Q: What does DFT-r2SCAN give for the (101) face of As4Rb2SiZn3 (space group C222, No. 21)?
A: The adsorption energy of whole H2 in r2SCAN is -0.07 eV.

Task: estimate the DFT-r2SCAN result for the (100) face of trirutile MgO6Ta2.
Answer: adsorption energy of whole H2 in r2SCAN -0.17 eV

Task: estimate the DFT-r2SCAN result for the (100) face of BeO4S (space group I-4, No. 82).
Answer: adsorption energy of whole H2 in r2SCAN -0.09 eV

Q: What does DFT-r2SCAN give for the (010) surface of Ca2Ga3 (space group Cmcm)?
A: The adsorption energy of whole H2 in r2SCAN is -0.05 eV.

Q: What does DFT-r2SCAN give for the (210) surface of Zn5Se4S (space group I-4)?
A: The adsorption energy of whole H2 in r2SCAN is -0.05 eV.

Q: What does DFT-r2SCAN give for the (010) face of ordered Mg0.25Zn0.75O (space group Pmc21, No. 26)?
A: The adsorption energy of whole H2 in r2SCAN is -0.15 eV.

Task: estimate the DFT-r2SCAN result for the (100) face of BaBi2Nb2O9 (space group Cmc21, No. 36).
Answer: adsorption energy of whole H2 in r2SCAN -0.13 eV

Q: What does DFT-r2SCAN give for the (20-1) face of K2O17Ti8 (space group C2/m, No. 12)?
A: The adsorption energy of whole H2 in r2SCAN is -0.10 eV.

Q: What does DFT-r2SCAN give for the (01-18) face of CN3Zr4 (space group R-3m, No. 166)?
A: The adsorption energy of whole H2 in r2SCAN is -0.12 eV.

Task: estimate the DFT-r2SCAN result for the (111) face of BaGePd (space group P213, No. 198).
Answer: adsorption energy of whole H2 in r2SCAN -0.13 eV

Q: What does DFT-r2SCAN give for the (110) face of Li2O6TeZn2 (space group C2/m, No. 12)?
A: The adsorption energy of whole H2 in r2SCAN is -0.10 eV.

Task: estimate the DFT-r2SCAN result for the (010) surface of LiCuVO4 (space group Imma).
Answer: adsorption energy of whole H2 in r2SCAN -0.12 eV

Q: What does DFT-r2SCAN give for the (01-18) face of N3Y2Zr2 (space group R-3m, No. 166)?
A: The adsorption energy of whole H2 in r2SCAN is -0.11 eV.

Task: estimate the DFT-r2SCAN result for the (001) face of NV2Zr (space group P4/nmm, No. 129).
Answer: adsorption energy of whole H2 in r2SCAN -0.14 eV

Q: What does DFT-r2SCAN give for the (103) face of anti-ThCr2Si2-type BiCe2O2?
A: The adsorption energy of whole H2 in r2SCAN is -0.16 eV.

Q: What does DFT-r2SCAN give for the (102) face of ordered Ga0.25Al0.75As (space group I-42m, No. 121)?
A: The adsorption energy of whole H2 in r2SCAN is -0.06 eV.

Task: estimate the DFT-r2SCAN result for the (100) face of NdSe2 (space group P21/c, No. 14).
Answer: adsorption energy of whole H2 in r2SCAN -0.12 eV

Task: estimate the DFT-r2SCAN result for the (10-10) surface of Nd3CuSnS7 (space group P63).
Answer: adsorption energy of whole H2 in r2SCAN -0.19 eV

Task: estimate the DFT-r2SCAN result for the (010) face of CSeTi3 (space group Cmcm, No. 63).
Answer: adsorption energy of whole H2 in r2SCAN -0.44 eV

Task: estimate the DFT-r2SCAN result for the (10-17) surface of SrCu4As2 (space group R-3m).
Answer: adsorption energy of whole H2 in r2SCAN -0.10 eV

Q: What does DFT-r2SCAN give for the (010) face of Sc7Si2Te2 (space group Imm2, No. 44)?
A: The adsorption energy of whole H2 in r2SCAN is -0.24 eV.

Task: estimate the DFT-r2SCAN result for the (100) surface of SrAg4In8 (space group I4/mmm).
Answer: adsorption energy of whole H2 in r2SCAN -0.10 eV

Q: What does DFT-r2SCAN give for the (101) face of ErZn12 (space group I4/mmm, No. 139)?
A: The adsorption energy of whole H2 in r2SCAN is -0.26 eV.

Task: estimate the DFT-r2SCAN result for the (21-34) face of CrIn3O6 (space group R-3, No. 148).
Answer: adsorption energy of whole H2 in r2SCAN -0.17 eV

Q: What does DFT-r2SCAN give for the (10-10) face of Co4FeTh (space group P-6m2, No. 187)?
A: The adsorption energy of whole H2 in r2SCAN is -0.14 eV.

Task: estimate the DFT-r2SCAN result for the (211) face of As3Gd4 (space group I-43d, No. 220).
Answer: adsorption energy of whole H2 in r2SCAN -0.18 eV

Q: What does DFT-r2SCAN give for the (101) surface of Sc3InS (space group Pnma)?
A: The adsorption energy of whole H2 in r2SCAN is -0.22 eV.

Q: What does DFT-r2SCAN give for the (10-11) face of Co3Te8 (space group R-3, No. 148)?
A: The adsorption energy of whole H2 in r2SCAN is -0.10 eV.

Task: estimate the DFT-r2SCAN result for the (100) surface of Nb4CoGe (space group P4/mcc).
Answer: adsorption energy of whole H2 in r2SCAN -0.56 eV

Q: What does DFT-r2SCAN give for the (31-2) face of N5Sc4Ta (space group C2/m, No. 12)?
A: The adsorption energy of whole H2 in r2SCAN is -0.10 eV.

Q: What does DFT-r2SCAN give for the (100) surface of Ti3SnO8 (space group P2/m)?
A: The adsorption energy of whole H2 in r2SCAN is -0.12 eV.

Q: What does DFT-r2SCAN give for the (103) surface of BaMg5Ag2 (space group Immm)?
A: The adsorption energy of whole H2 in r2SCAN is -0.06 eV.